DFT results

formula & space group & case & functional & remark & defect formation enthalpy ΔH$_f$ [eV] \\
\hline
Ni$_2$PO$_5$ & Fddd & neutral Ni vacancy defect, 32-atom simulation cell, with respect to the elemental phases & HSE06 & doubtful: it includes the strain energy of another functional's geometry & 6.27 \\
Nb2Ge & I4/mcm & neutral Ge vacancy, 24-atom cell, Nb-rich & PBEsol & - & 1.60 \\
PtLaGe$_2$ & P2$_1$/m & neutral Pt vacancy defect, 32-atom simulation cell, with respect to the elemental phases & PBEsol & - & 2.39 \\
Bi$_2$LaLi$_2$Na & C2/m & neutral Bi vacancy defect, 24-atom simulation cell, with respect to the elemental phases & SCAN+rVV10 & doubtful: it includes the strain energy of another functional's geometry & 3.46 \\
ReCoSr$_2$O$_6$ & P2$_1$/c & neutral Co-on-Sr antisite defect, 40-atom simulation cell, with respect to the elemental phases & PBEsol & not the ground state & 6.45 \\
InBa$_3$Se$_4$Cl & I4/mcm & neutral Cl vacancy defect, 36-atom simulation cell, with respect to the elemental phases & PBEsol+D3 & doubtful: it includes the strain energy of another functional's geometry & 4.61 \\
CuNiCo$_4$ & P-6 & neutral Co-on-Ni antisite defect, 36-atom simulation cell, with respect to the elemental phases & r²SCAN+rVV10 & - & -0.05 \\
SnPt$_9$Zr$_2$ & P4/mmm & neutral Sn-on-Pt antisite defect (site 2 of 4), 24-atom simulation cell, with respect to the elemental phases & r2SCAN & - & 2.64 \\
Zr$_2$Hf$_2$C$_3$ & P-1 & neutral Zr-on-Hf antisite defect, 28-atom simulation cell, with respect to the elemental phases & LDA & doubtful: it includes the strain energy of another functional's geometry & 0.07 \\
SnIr$_2$Sc$_3$ & P4/mmm & neutral Ir vacancy defect, 24-atom simulation cell, with respect to the elemental phases & PBEsol & - & 2.43 \\
Y6In2O & Fm-3m & neutral In vacancy, 36-atom cell, from the pure elements & r2SCAN & doubtful & 4.04 \\
InPd$_{12}$Zr$_3$ & P4/mmm & neutral Zr vacancy defect (site 1 of 2), 32-atom simulation cell, with respect to the elemental phases & SG4 & doubtful: it includes the strain energy of another functional's geometry & 5.26 \\
NbCo4Ni & F-43m & neutral Nb-on-Co antisite, 24-atom cell, from the pure elements & r2SCAN & - & 1.09 \\
Ag$_3$MgCa$_4$ & P4/mmm & neutral Ca vacancy defect, 32-atom simulation cell, with respect to the elemental phases & HSE06 & doubtful: it includes the strain energy of another functional's geometry & 0.32 \\
Ni$_2$Pt$_3$Ti$_5$Ge$_5$ & C2 & neutral Ge vacancy defect (site 3 of 3), 30-atom simulation cell, with respect to the elemental phases & r²SCAN+rVV10 & doubtful: it includes the strain energy of another functional's geometry & 4.65 \\
Mg3InAlN4 & Cc & neutral N vacancy (next to 1 Al, 1 In and 4 Mg), 36-atom cell, from the pure elements & r2SCAN & - & 2.77 \\
ordered Cd$_{0.875}$Zn$_{0.125}$S & Imm2 & neutral S vacancy defect (next to 5 Cd and 1 Zn), 32-atom simulation cell, with respect to the elemental phases & HSE06 & doubtful: it includes the strain energy of another functional's geometry & 2.10 \\
Ti$_5$TaC$_4$Si$_2$ & P-3m1 & neutral Si vacancy defect, 48-atom simulation cell, with respect to the elemental phases & optB88-vdW & doubtful: it includes the strain energy of another functional's geometry & 2.00 \\
AlGa$_6$Y & P4/mmm & neutral Al vacancy defect, 64-atom simulation cell, with respect to the elemental phases & HSE06 & doubtful: it includes the strain energy of another functional's geometry & 0.15 \\
Rh$_2$Te & P31m & neutral Te-on-Rh antisite defect (4-fold site), Rh-rich case, periodic cell with 27 atoms & r2SCAN & doubtful: a label or description may not fit the structure that was computed & 2.61 \\
BiSnIn & P3m1 & neutral Sn vacancy defect, 27-atom simulation cell, with respect to the elemental phases & PBEsol & - & 0.38 \\
Al$_3$RhRu$_2$ & P-3m1 & neutral Al vacancy defect (next to 2 Rh and 6 Ru), 36-atom simulation cell, with respect to the elemental phases & PBEsol & - & 4.58 \\
CuIrLa$_2$Mg$_4$ & Amm2 & neutral Mg vacancy defect (next to 1 Cu, 2 Ir, 5 La and 4 Mg), 24-atom simulation cell, with respect to the elemental phases & BLYP & doubtful: it includes the strain energy of another functional's geometry & 1.47 \\
Y3Fe4Ga4 & I-42m & neutral Y vacancy, 33-atom cell, from the pure elements & PBEsol & - & 2.79 \\
Cu$_3$Co$_3$S$_8$ & R-3m & neutral Cu-on-Co antisite defect, 28-atom simulation cell, with respect to the elemental phases & r²SCAN+rVV10 & - & 1.63 \\
ZB InAs & - & neutral As vacancy defect, In-rich case, periodic cell with 32 atoms & vdW-DF-C09 & doubtful: it includes the strain energy of another functional's geometry & 2.13 \\
GaAgLa$_4$ & P4/mcc & neutral La vacancy defect, 24-atom simulation cell, with respect to the elemental phases & r2SCAN & - & 1.55 \\
GeSiC & P1 & neutral Si-on-C antisite (site 4 of 4), 48-atom cell, from the pure elements & PBEsol & - & -0.69 \\
VTi$_2$Hf$_2$N$_5$ & R-3m & neutral Hf-on-Ti antisite defect, 40-atom simulation cell, with respect to the elemental phases & r2SCAN & doubtful & -0.19 \\
VNbNa$_2$S$_4$ & P-6m2 & neutral S vacancy defect (3-fold site), 32-atom simulation cell, with respect to the elemental phases & AM05 & doubtful: it includes the strain energy of another functional's geometry & 3.95 \\
RuWTaTi & P4mm & neutral W vacancy defect, 32-atom simulation cell, with respect to the elemental phases & MACE-MPA-0 (machine-learned potential) & - & 2.53 \\
GaNi$_2$Ti$_2$ & P4/mbm & neutral Ga-on-Ti antisite defect, 30-atom simulation cell, with respect to the elemental phases & AM05 & doubtful: it includes the strain energy of another functional's geometry & 0.66 \\